Relaxed structures from a DFT study of these cases:
- tetrakis(dimethylamido)hafnium adsorbed on a full inhibitor layer of butyl(dimethylamino)dimethylsilane (bound by SiMe2(nBu)(NMe2) → SiC8H20N* + ½ H2; 1.9 per nm²) on bare Ru(0001)
- the reaction Hf(NMe2)4 → C8H23HfN4* + H* (by C-H scission; Hf(NMe2)4 = tetrakis(dimethylamido)hafnium) at a full inhibitor layer of butyl(dimethylamino)dimethylsilane (bound by SiMe2(nBu)(NMe2) → SiC8H20N* + ½ H2; 1.9 per nm²) on bare Ru(0001)
- the reaction [C8H20NSi]* + Hf(NMe2)4 → NMe2* + [C8H20NSi]Hf(NMe2)3* (Hf(NMe2)4 = tetrakis(dimethylamido)hafnium) at a full inhibitor layer of butyl(dimethylamino)dimethylsilane (bound by SiMe2(nBu)(NMe2) → SiC8H20N* + ½ H2; 1.9 per nm²) on bare Ru(0001)
- tetrakis(dimethylamido)hafnium adsorbed on a full inhibitor layer of butyl(dimethylamino)dimethylsilane (bound by SiMe2(nBu)(NMe2) → SiC8H20N* + ½ H2; 1.9 per nm²), less one molecule per cell, on bare Ru(0001)
- the reaction Hf(NMe2)4 → C8H23HfN4* + H* (by C-H scission; Hf(NMe2)4 = tetrakis(dimethylamido)hafnium) at a full inhibitor layer of butyl(dimethylamino)dimethylsilane (bound by SiMe2(nBu)(NMe2) → SiC8H20N* + ½ H2; 1.9 per nm²), less one molecule per cell, on bare Ru(0001)
- the reaction [C8H20NSi]* + Hf(NMe2)4 → NMe2* + [C8H20NSi]Hf(NMe2)3* (Hf(NMe2)4 = tetrakis(dimethylamido)hafnium) at a full inhibitor layer of butyl(dimethylamino)dimethylsilane (bound by SiMe2(nBu)(NMe2) → SiC8H20N* + ½ H2; 1.9 per nm²), less one molecule per cell, on bare Ru(0001)

They can include metastable forms and reference structures, such as a clean host or a free molecule. Learned potentials proposed many of the starting structures, and made any amorphous part.

A slab (C32H84HfN7Ru100Si3), relaxed in r2SCAN+rVV10 with the first 50 atoms held:
227
Lattice="13.485 0 0 -6.7425 11.6784 0 0 0 30" pbc="T T F"
Ru 0 1.557 6
Ru 2.697 1.557 6
Ru 5.394 1.557 6
Ru 8.091 1.557 6
Ru 10.788 1.557 6
Ru -1.349 3.893 6
Ru 1.348 3.893 6
Ru 4.045 3.893 6
Ru 6.742 3.893 6
Ru 9.439 3.893 6
Ru -2.697 6.229 6
Ru 0 6.229 6
Ru 2.697 6.229 6
Ru 5.394 6.229 6
Ru 8.091 6.229 6
Ru -4.046 8.564 6
Ru -1.349 8.564 6
Ru 1.348 8.564 6
Ru 4.045 8.564 6
Ru 6.742 8.564 6
Ru -5.394 10.9 6
Ru -2.697 10.9 6
Ru 0 10.9 6
Ru 2.697 10.9 6
Ru 5.394 10.9 6
Ru 1.348 0.779 8.126
Ru 4.045 0.779 8.126
Ru 6.742 0.779 8.126
Ru 9.439 0.779 8.126
Ru 12.136 0.779 8.126
Ru 0 3.114 8.126
Ru 2.697 3.114 8.126
Ru 5.394 3.114 8.126
Ru 8.091 3.114 8.126
Ru 10.788 3.114 8.126
Ru -1.349 5.45 8.126
Ru 1.348 5.45 8.126
Ru 4.045 5.45 8.126
Ru 6.742 5.45 8.126
Ru 9.439 5.45 8.126
Ru -2.697 7.786 8.126
Ru 0 7.786 8.126
Ru 2.697 7.786 8.126
Ru 5.394 7.786 8.126
Ru 8.091 7.786 8.126
Ru -4.046 10.121 8.126
Ru -1.349 10.121 8.126
Ru 1.348 10.121 8.126
Ru 4.045 10.121 8.126
Ru 6.742 10.121 8.126
Ru 10.798 1.549 10.246
Ru 2.694 1.553 10.249
Ru 5.389 1.569 10.247
Ru 8.092 1.558 10.25
Ru 4.046 3.895 10.236
Ru -2.696 6.216 10.247
Ru -4.059 8.557 10.242
Ru -1.336 8.561 10.248
Ru 6.74 8.562 10.247
Ru 0.005 10.894 10.246
Ru -0.003 1.553 10.258
Ru -1.346 3.892 10.251
Ru 1.347 3.893 10.254
Ru 6.732 3.901 10.254
Ru 9.437 3.889 10.252
Ru 0 6.238 10.261
Ru 2.69 6.231 10.255
Ru 5.398 6.221 10.264
Ru 8.083 6.231 10.251
Ru 1.34 8.564 10.253
Ru 4.046 8.569 10.254
Ru -5.4 10.905 10.257
Ru -2.685 10.902 10.26
Ru 2.712 10.896 10.253
Ru 5.392 10.904 10.268
Ru 1.381 0.79 12.291
Ru 4.027 0.794 12.297
Ru 6.741 0.752 12.285
Ru 9.398 0.781 12.279
Ru 0.025 3.134 12.295
Ru 2.677 3.104 12.289
Ru 5.412 3.082 12.348
Ru 8.116 3.089 12.268
Ru 10.786 3.131 12.287
Ru -1.35 5.417 12.295
Ru 1.356 5.428 12.289
Ru 9.467 5.443 12.286
Ru 4.021 5.454 12.305
Ru -2.73 7.787 12.291
Ru 2.706 7.762 12.284
Ru 5.386 7.777 12.284
Ru 8.068 7.792 12.284
Ru -4.035 10.134 12.315
Ru -1.387 10.089 12.337
Ru 1.338 10.146 12.288
Ru 6.763 10.104 12.306
Ru 12.14 0.805 12.394
Ru 6.768 5.456 12.399
Ru 0.027 7.775 12.414
Ru 4.046 10.104 12.363
C -2.514 9.269 14.019
H -2.894 8.174 14.145
H 3.493 5.093 14.425
H -3.364 9.855 14.449
C 5.695 2.728 14.453
C 3.937 10.034 14.511
H 7.418 10.03 14.484
H 10.815 2.715 14.613
H 9.081 5.446 14.575
N 12.036 0.981 14.681
H 9.917 1.181 14.736
H 6.623 2.18 14.679
N 6.96 5.413 14.684
N -0.08 7.767 14.731
H 4.868 2.095 14.803
H -0.325 2.768 14.764
H 8.376 3.823 14.784
H 0.069 5.663 14.828
H -1.594 6.272 14.781
H 7.758 7.356 14.841
H 3.982 8.986 14.835
H 2.959 10.418 14.836
H 0.635 1.288 14.93
H 1.926 7.139 14.896
H 5.993 7.29 14.883
H 0.542 10.925 14.872
H 1.687 8.885 15.041
C 10.816 1.71 15.073
C 8.277 4.875 15.074
C -0.311 1.757 15.203
C -0.594 6.458 15.19
C 6.9 6.783 15.22
C 1.271 7.918 15.306
Si -1.145 9.141 15.28
Si 5.667 4.323 15.374
C 4.024 5.232 15.393
Si 5.225 10.987 15.403
H 2.157 3.109 15.492
H 4.193 6.31 15.485
C 6.943 10.257 15.454
H -0.966 11.505 15.482
C -0.21 10.721 15.648
H 6.899 9.316 16.009
H -5.852 10.92 15.985
H 10.768 1.847 16.162
H 8.434 4.967 16.156
H -0.374 1.861 16.295
H -0.643 6.413 16.286
H 6.94 6.786 16.322
H 3.575 2.68 16.419
C 2.676 3.305 16.439
H 1.249 7.817 16.403
C 3.065 4.776 16.5
H 2.15 5.379 16.461
H 8.355 0.918 16.569
H -2.556 4.899 16.643
H -2.625 7.766 16.748
H 4.792 8.44 16.879
C -1.942 8.604 16.899
C 0.391 10.89 17.045
H 6.736 1.311 17.098
C 6.134 4.1 17.195
H 1.243 10.21 17.179
C 4.752 11.25 17.229
C 7.583 0.646 17.3
H 7.093 3.595 17.32
H -2.529 9.439 17.297
H 3.671 11.428 17.275
H 10.082 3.605 17.507
H 3.517 4.983 17.479
H 11.962 0.497 17.591
H 1.57 1.836 17.611
C 1.823 2.899 17.632
C 10.904 4.338 17.591
H 0.886 3.465 17.668
H 5.381 3.48 17.69
H -1.645 3.772 17.661
H 6.177 5.049 17.738
H -1.223 8.311 17.67
H 9.396 6.545 17.783
H 3.381 8.902 17.801
H -0.34 10.612 17.813
C 4.468 8.774 17.872
H 0.362 5.934 18.184
H 6.203 9.989 18.229
C 5.114 10.118 18.198
H 2.353 3.095 18.568
H 4.348 6.743 18.644
C 8.089 0.877 18.717
N -2.753 5.203 18.738
H 8.616 5.218 18.658
C 9.472 5.912 18.681
H 8.938 0.227 18.948
H 8.414 1.91 18.864
H 0.908 7.47 18.884
C 4.801 7.702 18.901
C 0.865 6.38 19.047
H 5.883 7.551 18.971
H 1.902 6.012 19.05
H 4.822 10.402 19.218
H 7.305 0.668 19.449
H 11.19 1.494 19.626
H 9.348 6.561 19.551
H 0.176 1.567 19.822
H 4.444 7.985 19.895
N 0.177 6.044 20.272
H 10.235 2.767 20.397
Hf -1.572 4.997 20.401
C 11.15 2.168 20.495
N -1.161 3.02 20.574
C 0.054 2.249 20.679
H 0.922 2.909 20.71
H -2.324 7.551 21.247
H 0.921 7.714 21.345
H 11.035 1.544 21.394
C 0.843 6.618 21.425
H 1.867 6.229 21.536
H 0.061 1.628 21.587
N -2.601 5.617 22.033
C -2.812 7.049 22.094
H -3.879 7.314 22.06
H 0.297 6.386 22.343
H -2.389 7.488 23.011
H 10.46 3.844 23.057
C 10.277 4.917 23.14
H 9.189 5.076 23.175
H -2.799 5.254 24.104

A slab (C32H84HfN7Ru100Si3), relaxed in r2SCAN+rVV10 with the first 50 atoms held:
227
Lattice="13.485 0 0 -6.7425 11.6784 0 0 0 30" pbc="T T F"
Ru 0 1.557 6
Ru 2.697 1.557 6
Ru 5.394 1.557 6
Ru 8.091 1.557 6
Ru 10.788 1.557 6
Ru -1.349 3.893 6
Ru 1.348 3.893 6
Ru 4.045 3.893 6
Ru 6.742 3.893 6
Ru 9.439 3.893 6
Ru -2.697 6.229 6
Ru 0 6.229 6
Ru 2.697 6.229 6
Ru 5.394 6.229 6
Ru 8.091 6.229 6
Ru -4.046 8.564 6
Ru -1.349 8.564 6
Ru 1.348 8.564 6
Ru 4.045 8.564 6
Ru 6.742 8.564 6
Ru -5.394 10.9 6
Ru -2.697 10.9 6
Ru 0 10.9 6
Ru 2.697 10.9 6
Ru 5.394 10.9 6
Ru 1.348 0.779 8.126
Ru 4.045 0.779 8.126
Ru 6.742 0.779 8.126
Ru 9.439 0.779 8.126
Ru 12.136 0.779 8.126
Ru 0 3.114 8.126
Ru 2.697 3.114 8.126
Ru 5.394 3.114 8.126
Ru 8.091 3.114 8.126
Ru 10.788 3.114 8.126
Ru -1.349 5.45 8.126
Ru 1.348 5.45 8.126
Ru 4.045 5.45 8.126
Ru 6.742 5.45 8.126
Ru 9.439 5.45 8.126
Ru -2.697 7.786 8.126
Ru 0 7.786 8.126
Ru 2.697 7.786 8.126
Ru 5.394 7.786 8.126
Ru 8.091 7.786 8.126
Ru -4.046 10.121 8.126
Ru -1.349 10.121 8.126
Ru 1.348 10.121 8.126
Ru 4.045 10.121 8.126
Ru 6.742 10.121 8.126
Ru 5.383 1.561 10.244
Ru 8.102 1.552 10.249
Ru 4.041 3.899 10.228
Ru 9.443 3.894 10.246
Ru -2.696 6.218 10.249
Ru -4.061 8.554 10.243
Ru 4.037 8.556 10.247
Ru -5.399 10.903 10.244
Ru 0.004 10.888 10.237
Ru 2.685 10.904 10.239
Ru 0.001 1.549 10.258
Ru 10.797 1.55 10.252
Ru 2.696 1.555 10.253
Ru -1.347 3.891 10.254
Ru 1.346 3.891 10.254
Ru 6.737 3.905 10.25
Ru -0.002 6.239 10.261
Ru 2.696 6.227 10.251
Ru 5.399 6.213 10.279
Ru 8.078 6.225 10.263
Ru -1.336 8.561 10.252
Ru 1.343 8.565 10.256
Ru 6.753 8.57 10.254
Ru -2.681 10.903 10.258
Ru 5.401 10.908 10.251
Ru 1.379 0.78 12.291
Ru 4.001 0.795 12.301
Ru 6.731 0.769 12.296
Ru 9.435 0.75 12.284
Ru 0.014 3.133 12.293
Ru 2.696 3.102 12.297
Ru 5.432 3.076 12.329
Ru 8.1 3.076 12.29
Ru 10.793 3.14 12.288
Ru -1.355 5.414 12.298
Ru 1.369 5.421 12.292
Ru 4.013 5.439 12.3
Ru 9.464 5.446 12.295
Ru -2.726 7.786 12.3
Ru 2.694 7.75 12.289
Ru 5.396 7.785 12.297
Ru 8.088 7.778 12.295
Ru -4.046 10.131 12.303
Ru -1.392 10.083 12.336
Ru 1.349 10.138 12.288
Ru 4.025 10.102 12.292
Ru 12.149 0.817 12.4
Ru 6.752 5.462 12.424
Ru 0.047 7.783 12.41
Ru 6.688 10.103 12.353
C 6.681 2.5 14.017
C -2.44 9.253 14.041
C 5.373 9.643 14.045
H 4.235 9.906 14.144
H 7.809 2.732 14.154
H -2.814 8.154 14.159
H 6.61 1.47 14.434
H 5.39 8.625 14.471
H -3.288 9.826 14.48
N 12.195 0.845 14.724
H 3.873 4.69 14.75
H 10.094 0.527 14.849
H 10.602 2.226 14.793
H -0.635 2.85 14.842
N 6.861 5.302 14.783
H 8.739 6.265 14.82
N 0.072 7.826 14.753
H 0.443 10.933 14.779
H 0.67 1.656 14.902
H 8.841 4.499 14.862
H 0.352 5.735 14.851
H -1.341 6.246 14.879
H 2.114 7.303 14.86
H 1.802 9.046 14.959
H 5.167 6.533 15.114
H -5.094 11.266 15.055
C 10.851 1.238 15.201
C -0.347 1.865 15.235
C 8.27 5.358 15.225
C -0.338 6.491 15.245
H 6.742 7.357 15.166
H 3.721 3.055 15.269
Si 6.069 3.738 15.271
C 1.437 8.065 15.27
Si -1.079 9.124 15.313
Si 5.936 10.871 15.32
C 6.204 6.445 15.44
C 4.226 3.996 15.528
H -1.001 11.496 15.553
C -0.2 10.746 15.653
C -5.746 10.806 15.802
H -5.45 9.754 15.88
H -1.877 4.434 16.203
H 10.816 1.292 16.297
H -0.377 1.909 16.334
H 8.326 5.396 16.321
H -0.335 6.447 16.343
H 1.46 7.992 16.37
H 6.242 6.348 16.536
H -2.524 7.63 16.698
H 3.886 10.712 16.728
H 7.948 0.229 16.784
H 7.903 3.092 16.848
H 2.905 5.12 16.83
H 4.769 8.42 16.815
H -5.577 11.282 16.773
C 6.822 3.238 16.928
C 3.788 4.471 16.923
C -1.908 8.515 16.883
C 4.957 10.568 16.912
C 0.586 11.013 16.942
H 10.243 5.109 17.103
H 1.295 10.202 17.146
H 6.391 2.28 17.232
C -2.397 4.423 17.172
H -2.575 9.307 17.237
H 10.69 3.403 17.307
H 4.561 5.095 17.385
H 2.535 2.837 17.532
H 0.307 4.13 17.464
C 5.16 9.174 17.511
H 6.229 8.952 17.628
H 6.636 3.951 17.738
H -1.219 8.275 17.697
H 5.24 11.328 17.655
H 4.237 2.571 17.836
H 5.686 0.296 17.947
C 3.45 3.331 17.879
C -0.266 11.252 18.185
C -0.338 4.004 18.349
N -1.536 4.811 18.262
H -0.57 2.93 18.439
H -4.777 8.35 18.543
H -0.781 10.331 18.471
H 7.951 5.97 18.624
H 0.962 6.856 18.736
H 4.129 6.86 18.76
H 3.41 9.246 18.756
C 4.473 8.996 18.862
H 0.864 8.602 19.021
H 7.783 1.036 19.107
H 0.253 4.279 19.23
C 3.287 3.813 19.314
C 7.305 0.085 19.356
H 2.553 4.621 19.376
C 4.621 7.586 19.414
C 8.551 5.853 19.542
H 5.675 7.303 19.487
C 0.784 7.615 19.504
C -4.245 8.142 19.486
H -3.39 8.821 19.533
H 8.887 4.811 19.574
N -3.812 6.767 19.559
H 4.888 9.724 19.569
H 1.355 11.055 19.615
H 4.232 4.207 19.698
Hf -1.939 6.006 19.849
H 2.962 3.011 19.98
N -0.509 7.421 20.117
H 6.694 0.24 20.248
H 1.601 7.548 20.239
H 8.554 8.399 20.309
H 10.567 3.232 20.375
H 7.873 6.008 20.396
H 4.18 7.487 20.408
H -0.807 9.423 20.757
C -0.79 8.396 21.151
C 10.945 3.432 21.383
N -1.917 4.737 21.452
H 11.658 2.629 21.627
H -1.773 8.209 21.605
H -0.047 8.365 21.963
H 10.099 3.337 22.082
C -1.331 4.979 22.75
H -0.856 5.962 22.785
H -0.56 4.231 22.994
H -2.081 4.94 23.555

A slab (C24H60N3Ru100Si3), relaxed in r2SCAN+rVV10 with the first 50 atoms held:
190
Lattice="13.485 0 0 -6.7425 11.6784 0 0 0 27.5" pbc="T T F"
Ru 0 1.557 6
Ru 2.697 1.557 6
Ru 5.394 1.557 6
Ru 8.091 1.557 6
Ru 10.788 1.557 6
Ru -1.349 3.893 6
Ru 1.348 3.893 6
Ru 4.045 3.893 6
Ru 6.742 3.893 6
Ru 9.439 3.893 6
Ru -2.697 6.229 6
Ru 0 6.229 6
Ru 2.697 6.229 6
Ru 5.394 6.229 6
Ru 8.091 6.229 6
Ru -4.046 8.564 6
Ru -1.349 8.564 6
Ru 1.348 8.564 6
Ru 4.045 8.564 6
Ru 6.742 8.564 6
Ru -5.394 10.9 6
Ru -2.697 10.9 6
Ru 0 10.9 6
Ru 2.697 10.9 6
Ru 5.394 10.9 6
Ru 1.348 0.779 8.126
Ru 4.045 0.779 8.126
Ru 6.742 0.779 8.126
Ru 9.439 0.779 8.126
Ru 12.136 0.779 8.126
Ru 0 3.114 8.126
Ru 2.697 3.114 8.126
Ru 5.394 3.114 8.126
Ru 8.091 3.114 8.126
Ru 10.788 3.114 8.126
Ru -1.349 5.45 8.126
Ru 1.348 5.45 8.126
Ru 4.045 5.45 8.126
Ru 6.742 5.45 8.126
Ru 9.439 5.45 8.126
Ru -2.697 7.786 8.126
Ru 0 7.786 8.126
Ru 2.697 7.786 8.126
Ru 5.394 7.786 8.126
Ru 8.091 7.786 8.126
Ru -4.046 10.121 8.126
Ru -1.349 10.121 8.126
Ru 1.348 10.121 8.126
Ru 4.045 10.121 8.126
Ru 6.742 10.121 8.126
Ru 5.384 1.559 10.243
Ru 8.102 1.55 10.249
Ru 4.042 3.898 10.228
Ru 6.738 3.906 10.249
Ru 9.442 3.895 10.245
Ru -2.696 6.218 10.249
Ru -4.061 8.554 10.242
Ru 4.038 8.556 10.248
Ru -5.398 10.903 10.242
Ru 0.003 10.887 10.239
Ru 2.685 10.903 10.24
Ru 0 1.549 10.259
Ru 10.796 1.549 10.252
Ru 2.696 1.555 10.253
Ru -1.347 3.89 10.254
Ru 1.346 3.891 10.253
Ru -0.001 6.238 10.26
Ru 2.696 6.227 10.251
Ru 5.399 6.214 10.28
Ru 8.078 6.225 10.263
Ru -1.337 8.561 10.253
Ru 1.343 8.564 10.257
Ru 6.753 8.571 10.256
Ru -2.681 10.902 10.26
Ru 5.402 10.909 10.252
Ru 9.435 0.749 12.284
Ru 1.379 0.779 12.292
Ru 4 0.793 12.3
Ru 6.732 0.769 12.298
Ru 0.014 3.134 12.293
Ru 2.695 3.101 12.294
Ru 5.436 3.074 12.321
Ru 8.1 3.075 12.289
Ru 10.793 3.14 12.286
Ru -1.356 5.414 12.296
Ru 1.368 5.422 12.29
Ru 4.014 5.441 12.299
Ru 9.463 5.447 12.295
Ru -2.727 7.786 12.3
Ru 2.694 7.751 12.289
Ru 5.398 7.784 12.297
Ru 8.087 7.777 12.297
Ru -4.05 10.131 12.303
Ru -1.395 10.079 12.34
Ru 1.351 10.137 12.289
Ru 4.025 10.102 12.296
Ru 12.147 0.823 12.403
Ru 6.753 5.462 12.425
Ru 0.045 7.78 12.409
Ru 6.688 10.108 12.355
C 6.683 2.49 14.014
C 5.381 9.668 14.049
C -2.44 9.24 14.056
H 4.235 9.901 14.141
H 7.806 2.731 14.16
H -2.825 8.144 14.162
H 6.613 1.46 14.431
H 5.421 8.65 14.476
H -3.29 9.817 14.485
N 12.192 0.889 14.743
H 3.901 4.758 14.657
H 10.63 2.303 14.776
H -0.602 2.882 14.833
N 6.854 5.285 14.798
H 0.361 5.719 14.832
N 0.063 7.807 14.765
H 0.4 10.915 14.769
H 10.083 0.62 14.88
H 0.682 1.666 14.912
H 8.824 4.468 14.853
H -1.337 6.209 14.898
H 8.736 6.231 14.852
H 2.109 7.296 14.862
H 3.696 3.085 15.008
H 1.786 9.036 14.968
H 5.169 6.533 15.111
H -5.126 11.247 15.089
C 10.857 1.322 15.212
C -0.331 1.898 15.241
C 8.265 5.321 15.243
C -0.33 6.463 15.245
H 6.748 7.337 15.218
Si 6.034 3.729 15.25
C 1.428 8.053 15.278
Si -1.09 9.1 15.336
Si 5.9 10.904 15.337
C 4.18 3.992 15.4
C 6.196 6.425 15.463
H -1.029 11.47 15.573
C -0.218 10.728 15.66
C -5.791 10.828 15.848
H -5.515 9.775 15.97
H 10.826 1.407 16.307
H -0.36 1.96 16.34
H 8.333 5.332 16.339
H -0.297 6.408 16.342
H 1.457 7.976 16.377
H 2.726 5.009 16.63
H 6.2 6.306 16.557
H 7.928 0.249 16.748
H -2.523 7.599 16.723
H 4.579 8.46 16.661
H 3.809 10.803 16.673
C 3.589 4.345 16.771
H -5.621 11.339 16.801
H 7.773 3.035 16.908
C 6.697 3.222 16.94
C -1.894 8.471 16.917
C 4.862 10.587 16.887
C 0.599 11.015 16.924
H 2.387 2.583 16.952
H 1.337 10.224 17.1
H 6.218 2.286 17.238
H -2.539 9.26 17.316
H 4.303 4.912 17.381
C 4.954 9.156 17.422
C 3.127 3.122 17.555
H 5.999 8.873 17.602
H 3.967 2.433 17.69
H 6.502 3.954 17.73
H -1.179 8.203 17.699
H 5.157 11.293 17.676
H 5.708 0.245 17.988
C -0.216 11.224 18.197
H 3.691 6.851 18.439
H 3.123 9.279 18.534
H -0.693 10.288 18.498
C 4.155 8.949 18.706
H 1.68 4.16 18.79
C 2.533 3.486 18.909
H 7.823 1.041 19.077
C 4.157 7.504 19.181
C 7.381 0.077 19.34
H 5.178 7.145 19.342
H 2.19 2.604 19.452
H 3.27 3.998 19.534
H 4.556 9.605 19.486
H 1.458 11.068 19.566
H 3.611 7.383 20.118
H 6.798 0.213 20.252

A slab (C32H84HfN7Ru100Si3), relaxed in r2SCAN+rVV10 with the first 50 atoms held:
227
Lattice="13.485 0 0 -6.7425 11.6784 0 0 0 30" pbc="T T F"
Ru 0 1.557 6
Ru 2.697 1.557 6
Ru 5.394 1.557 6
Ru 8.091 1.557 6
Ru 10.788 1.557 6
Ru -1.349 3.893 6
Ru 1.348 3.893 6
Ru 4.045 3.893 6
Ru 6.742 3.893 6
Ru 9.439 3.893 6
Ru -2.697 6.229 6
Ru 0 6.229 6
Ru 2.697 6.229 6
Ru 5.394 6.229 6
Ru 8.091 6.229 6
Ru -4.046 8.564 6
Ru -1.349 8.564 6
Ru 1.348 8.564 6
Ru 4.045 8.564 6
Ru 6.742 8.564 6
Ru -5.394 10.9 6
Ru -2.697 10.9 6
Ru 0 10.9 6
Ru 2.697 10.9 6
Ru 5.394 10.9 6
Ru 1.348 0.779 8.126
Ru 4.045 0.779 8.126
Ru 6.742 0.779 8.126
Ru 9.439 0.779 8.126
Ru 12.136 0.779 8.126
Ru 0 3.114 8.126
Ru 2.697 3.114 8.126
Ru 5.394 3.114 8.126
Ru 8.091 3.114 8.126
Ru 10.788 3.114 8.126
Ru -1.349 5.45 8.126
Ru 1.348 5.45 8.126
Ru 4.045 5.45 8.126
Ru 6.742 5.45 8.126
Ru 9.439 5.45 8.126
Ru -2.697 7.786 8.126
Ru 0 7.786 8.126
Ru 2.697 7.786 8.126
Ru 5.394 7.786 8.126
Ru 8.091 7.786 8.126
Ru -4.046 10.121 8.126
Ru -1.349 10.121 8.126
Ru 1.348 10.121 8.126
Ru 4.045 10.121 8.126
Ru 6.742 10.121 8.126
Ru 10.794 1.548 10.247
Ru 2.693 1.553 10.241
Ru 5.381 1.565 10.249
Ru 8.099 1.558 10.247
Ru 4.046 3.893 10.226
Ru -2.701 6.217 10.243
Ru 2.69 6.229 10.247
Ru 8.084 6.222 10.249
Ru -4.053 8.557 10.235
Ru -1.336 8.56 10.245
Ru 6.742 8.568 10.244
Ru -0.005 1.554 10.258
Ru -1.346 3.888 10.258
Ru 1.346 3.892 10.251
Ru 6.733 3.901 10.255
Ru 9.439 3.894 10.253
Ru -0.002 6.238 10.256
Ru 5.394 6.219 10.253
Ru 1.34 8.563 10.254
Ru 4.044 8.572 10.253
Ru -5.399 10.905 10.263
Ru -2.681 10.904 10.261
Ru 0.002 10.895 10.257
Ru 2.709 10.894 10.257
Ru 5.393 10.906 10.266
Ru 1.384 0.785 12.293
Ru 3.995 0.813 12.328
Ru 6.756 0.758 12.3
Ru 9.416 0.758 12.278
Ru 0.027 3.135 12.29
Ru 2.704 3.105 12.289
Ru 8.082 3.103 12.313
Ru 10.789 3.136 12.29
Ru -1.359 5.414 12.292
Ru 1.372 5.423 12.288
Ru 4.01 5.443 12.276
Ru 9.464 5.443 12.29
Ru -2.736 7.78 12.29
Ru 2.707 7.752 12.281
Ru 5.393 7.789 12.275
Ru 8.074 7.798 12.271
Ru -4.06 10.127 12.303
Ru 1.348 10.132 12.295
Ru 6.764 10.107 12.302
Ru 12.141 0.808 12.402
Ru 5.447 3.101 12.355
Ru 6.719 5.502 12.387
Ru 0.043 7.758 12.412
Ru -1.382 10.052 12.392
Ru 4.039 10.117 12.37
H -1.399 11.655 13.312
C -2.457 9.145 14.082
C 6.682 2.767 14.154
H 7.806 3.01 14.239
H -2.886 8.067 14.162
H -3.298 9.767 14.458
C 3.855 10.099 14.52
H 6.613 1.753 14.584
H 10.988 2.814 14.622
H 3.668 4.467 14.623
H 6.031 7.668 14.648
H 7.441 10.216 14.596
N 12.086 1.002 14.726
H 0.005 5.527 14.684
N 6.616 5.644 14.697
H 9.992 1.355 14.831
H -0.136 2.695 14.792
H -1.624 6.21 14.785
H 4.689 6.522 14.844
H 8.287 6.926 14.768
N -0.04 7.634 14.756
H 3.894 9.05 14.838
H 2.87 10.482 14.823
H 0.713 1.148 14.91
H 8.687 5.206 14.877
H 1.935 6.921 14.945
H 0.654 10.702 14.971
C 10.933 1.832 15.124
C -0.595 6.321 15.146
C 5.721 6.729 15.135
H 1.769 8.676 15.103
C -0.189 1.682 15.219
C 7.967 5.967 15.197
Si 6.007 4.05 15.31
Si -1.095 8.99 15.332
H 3.883 2.949 15.384
C 1.307 7.724 15.352
Si 5.158 11.014 15.427
C 4.142 4.013 15.509
C 6.844 10.231 15.521
H -0.858 11.366 15.459
H 3.381 0.344 15.56
C -0.15 10.563 15.707
H 1.509 4.39 15.938
H 6.762 9.205 15.884
H 10.93 2.015 16.21
H -0.577 6.185 16.236
H 5.774 6.872 16.227
H -0.203 1.78 16.318
H 7.977 6.045 16.29
H -4.086 10.46 16.278
H -6.071 10.801 16.262
H 1.263 7.615 16.449
C -3.541 11.384 16.425
H 8.705 0.412 16.558
C 3.475 4.564 16.768
H 3.505 5.661 16.756
H 7.201 1.225 16.856
H 4.916 1.475 16.861
H 1.997 3.008 16.879
C 2.022 4.106 16.863
H -2.46 7.561 16.917
H 4.151 8.549 16.919
H 7.807 3.75 17.05
C -1.757 8.391 17.006
C 6.727 3.92 17.058
H -4.655 8.313 17.149
C 0.376 10.776 17.124
C 7.848 0.431 17.239
C 4.756 11.289 17.272
H 1.058 9.966 17.412
H 3.727 11.639 17.384
H -2.265 9.226 17.5
H 12.127 0.438 17.627
H 6.272 3.104 17.621
H 6.536 4.838 17.625
N -3.1 11.677 17.638
H 4.015 4.266 17.677
H -0.95 8.081 17.678
C 4.387 1.239 17.787
H -0.449 10.742 17.848
H 7.273 7.872 17.851
C 4.004 8.929 17.936
H 3.712 2.068 18.023
H 1.255 5.752 18.049
H 2.98 9.317 17.957
H 0.25 4.303 18.11
C 1.283 4.658 18.072
C 8.345 7.983 18.07
H 6 9.73 18.134
C 4.964 10.086 18.202
H 8.733 6.981 18.313
H 0.892 0.409 18.626
H 5.121 1.151 18.589
C 8.299 0.773 18.651
H 8.913 1.677 18.671
H 3.377 7.021 18.774
H 5.113 7.3 18.856
C 4.137 7.788 18.935
H 1.774 4.365 19.006
H 2.146 11.639 19.088
N -4.916 8.912 19.151
H 4.83 10.403 19.247
H 7.441 0.944 19.308
Hf -3.731 10.544 19.339
H 0.997 1.915 19.538
C 0.918 0.823 19.645
H 4.034 8.151 19.962
H -0.054 0.594 20.105
H 6.747 8.539 20.175
C 7.831 8.53 20.346
N 2.028 0.27 20.405
H -2.522 7.929 20.518
N -2.183 9.998 20.502
H -0.813 8.394 20.563
H -0.238 10.827 20.623
H 5.179 0.323 20.711
H 8.111 7.519 20.675
C -1.818 8.659 20.921
C -1.255 10.991 21.004
H 8.042 9.218 21.171
C 2.073 0.751 21.763
H 2.182 1.845 21.802
H -1.811 8.568 22.016
H -1.207 10.974 22.103
H 2.917 0.307 22.294
H 1.155 0.498 22.315
